Calculations on rhombohedral CaS2C2O6F6 [R-3, #148] with HSE06+D3 yield a computed Eg (direct) of 8.524 eV.

Calculations on a rhombohedral Ta2RuNiSi2(11-20) slab [R3m, #160] (t_film = 8.1 Å) with PBEsol (remark: doubtful: the gap is so narrow that the bands may be crossed or inverted) yield a computed Eg (direct) of 0.078 eV.

Calculations on orthorhombic InAlS2Se [Cmc21, #36] with GW (G0W0@PBE) yield a computed Eg (direct) of 2.906 eV.

Calculations on a monoclinic CsAu2F7(001) slab [C2/c, #15] (t_film = 9.4 Å) with HISS+SOC yield a computed Eg (direct) of 5.059 eV.